Formula & Symmetry & Functional & Remark & ΔH$_{mix}$ relative to Li$_{2}$TlI$_{3}$ (P-4m2) and Li$_{2}$TlCl$_{3}$ (P-4m2) [meV/atom] \\
\hline
TlLi$_{2}$I$_{2}$Cl & I-42m & GGA-PBEsol & doubtful: the cell and its end members may not have kept one structure & 26.79 \\